According to LAK on r2SCAN geometries, a Zn atom (bonded to 4 O; 3.51 Å from the defect) at interstitial H (charge -1; as H on metal; nearest metals Ga at 1.6 Å, Zn at 2.2 Å, Ga at 2.5 Å, Zn at 2.9 Å and Zn at 3.0 Å) in amorphous Ga-Zn oxide (Ga:Zn = 1:1) (remark: such values missed their lab check; a learned potential made the glass; usually not the lowest form at this charge) has a quadrupole coupling C_Q of ⁶⁷Zn of -29.7 MHz. At the HSE06 on r2SCAN geometries level, a Zn atom (bonded to 4 O; 2.48 Å from the defect) at interstitial H (charge -1; as a hydroxyl; nearest metals Zn at 2.2 Å, Zn at 2.4 Å, Zn at 2.5 Å, Zn at 2.5 Å and Zn at 2.6 Å) in a-InZnO (In:Zn = 1:2) (remark: such values missed their lab check; a learned potential made the glass; it may ionize in a larger cell; metals trap two of the electrons, and in HSE06 such forms are almost never as stable as charge +1; includes a lasting rearrangement of the glass) shows a quadrupole coupling C_Q of ⁶⁷Zn of -24.5 MHz. At the LAK on r2SCAN geometries level, a Zn atom (bonded to 5 O; 3.45 Å from the defect) at an O vacancy holding one H (charge +1; as H on metal; the missing O was bonded to 1 Ga and 3 Zn; nearest metals Ga at 1.7 Å, Zn at 2.0 Å, Zn at 2.3 Å, Zn at 2.4 Å and Zn at 3.4 Å) in a-GaZnO (Ga:Zn = 1:5) (remark: such values missed their lab check; a learned potential made the glass) shows a quadrupole coupling C_Q of ⁶⁷Zn of -11.6 MHz. At the HSE06 on r2SCAN geometries level, a Zn atom (bonded to 4 O; 3.48 Å from the defect) at an O vacancy with one H 2.6 Å away (charge -1; as H on metal; the missing O was bonded to 4 Zn; the metals nearest to the vacant site are Zn at 1.5 Å, Zn at 1.6 Å, Zn at 1.8 Å, Zn at 2.1 Å and Zn at 3.5 Å) in a-GaZnO (Ga:Zn = 1:2) (remark: such values missed their lab check; a learned potential made the glass; metals trap two of the electrons, and in HSE06 such forms are almost never as stable as charge +1) shows a quadrupole coupling C_Q of ⁶⁷Zn of 28.4 MHz. According to r2SCAN, a Zn atom (bonded to 4 O; 2.64 Å from the defect) at an O vacancy with one H 2.3 Å away (charge -1; as H on metal; the missing O was bonded to 1 In and 4 Zn; the metals nearest to the vacant site are Zn at 1.5 Å, Zn at 1.7 Å, Zn at 2.0 Å, Zn at 2.4 Å and In at 2.4 Å) in a-InZnO (In:Zn = 1:5) (remark: such values missed their lab check; a learned potential made the glass; it may ionize in a larger cell; metals trap two of the electrons, and in HSE06 such forms are almost never as stable as charge +1; the sign means little, as η is near 1) has a quadrupole coupling C_Q of ⁶⁷Zn of 18.1 MHz and a field-gradient asymmetry η of 0.92.